Simulation summary

r2SCAN ΔSCF on r2SCAN+rVV10 geometries run on pristine (101) facet of anatase TiO2, C atom (bonded to O and Mo; one of 6 alike) of intact adsorbed Mo(CO)6, surface coverage 0.86 nm⁻² (remark: not checked against measurements) finished: C 1s CLS relative to the C bonded to O and Mo in gas-phase molybdenum hexacarbonyl = -0.18 eV, initial-state part of the C 1s shift (relative to C bonded to O and Mo in gaseous hexacarbonylmolybdenum) = 0.73 eV, final-state (screening) part of the C 1s shift (relative to C bonded to O and Mo in gaseous hexacarbonylmolybdenum) = -0.91 eV
PBEsol ΔSCF on r2SCAN+rVV10 geometries run on hydroxylated α-cristobalite SiO2(101) (single silanols, 4.9 OH/nm²), C atom (in C6H18N3O3Zr; bonded to 3 H and N; one of 5 alike) of the adsorbed product of the step O-Zr(NMe2)3* + O3 → O-Zr(NMe2)2(NMeCH2-OOOH)* (earlier: Zr(NMe2)4 binds at O-H and loses NMe2 as HNMe2), surface coverage 0.61 nm⁻² (remark: not checked against measurements; the product may have lower forms) finished: ΔBE C 1s vs. isolated Zr(NMe2)4 molecule (C bonded to 3 H and N, 8-atom average) = -0.04 eV
HSE06 ΔSCF on r2SCAN+rVV10 geometries run on Al2O3 (amorphous, 7.2 surface OH per nm²), C atom (bonded to 3 H and C; 2.6 Å above the adsorbate-free surface's top heavy atom) of intact adsorbed Zr(NEtMe)4, surface coverage 0.45 nm⁻² (remark: not checked against measurements; one small patch, and a learned potential made the glass; the surface is metastable, as it has a lower form; at best metastable, as a reacted form is lower; a bond of the surface opens) finished: ΔBE(C 1s) relative to the C bonded to 3 H and C in gaseous tetrakis(ethylmethylamino)zirconium = -0.38 eV
HSE06 ΔSCF on r2SCAN+rVV10 geometries run on HfO2(-111) (monoclinic, hydroxylated, 2.3 terminal OH nm⁻² + 2.3 bridging OH nm⁻²), C atom (bonded to 2 H, N and C) of intact adsorbed HNEtMe, surface coverage 0.76 nm⁻² (remark: not checked against measurements) finished: core-level C 1s binding-energy shift (relative to C bonded to 2 H, N and C in gaseous HNEtMe) = -0.41 eV
HSE06 ΔSCF run on SiO2 on 4H-SiC(0001) and (000-1), C atom (bonded to 4 Si at 1.79 to 1.86 Å; 2.5 Å from the defect's centre; 1.6 Å into the 4H-SiC from the interface at the Si face (0001) of 4H-SiC) at a C dangling bond (backed by three Si, a C adatom over a second-layer C) with N in place of the C (charge -1; spin moment 1 μB; 0.3 Å into the amorphous SiO2 from the interface at the Si face (0001) of 4H-SiC) in a stack (remark: atoms' shifts narrowly missed their lab check; one small model of the interface; the mean of any spin-split line; its carriers may lie in a trap of the stack's own; atoms move off their sites) finished: change in the same atom's C 1s binding energy on introducing the defect = 0.09 eV
PBEsol ΔSCF on r2SCAN+rVV10 geometries run on amorphous Si3N4 with 4.3 NH2 and 4.3 NH per nm², C atom (in a molecule with no bond to the surface; bonded to H, 2 C and Ru; one of 8 alike) of intact adsorbed Ru(EtCp)2, coverage 0.86 per nm² (remark: not checked against measurements; one small patch, and a learned potential made the glass; the surface is metastable, as it has a lower form) finished: core-level C 1s binding-energy shift (relative to C bonded to H, 2 C and Ru in gaseous Ru(EtCp)2, a mean over 8 such atoms) = -0.94 eV
PBEsol ΔSCF on r2SCAN+rVV10 geometries run on bare Al(111), C atom (in CO; bonded to O, and to Al of the surface) of reacted CO2 (split into O (on Al) and CO (on Al)), coverage 0.91 per nm² (remark: not checked against measurements; other products may be lower) finished: XPS chemical shift of C 1s vs. C bonded to 2 O in CO2(g) (adsorbate-free surface work function added) = -7.43 eV
r2SCAN ΔSCF on r2SCAN+rVV10 geometries run on bare Ru(0001) slab, C atom (in C8H8O2Ru; bonded to H, 2 C and Ru; one of 4 alike) of reacted tricarbonyl(1,3-cyclohexadiene)ruthenium (split into C8H8O2Ru (on Ru) and CO (on Ru)), surface coverage 0.99 nm⁻² (remark: not checked against measurements; other products may be lower; a charge-transfer final state, so the main line may lie higher) finished: core-level C 1s binding-energy shift (relative to C bonded to H, 2 C and Ru in gaseous Ru(chd)(CO)3, a mean over 4 such atoms, after adding the adsorbate-free surface's work function) = -1.49 eV, final-state (screening) part of the C 1s shift (relative to C bonded to H, 2 C and Ru in gaseous Ru(chd)(CO)3, a mean over 4 such atoms, after adding the adsorbate-free surface's work function) = -2.11 eV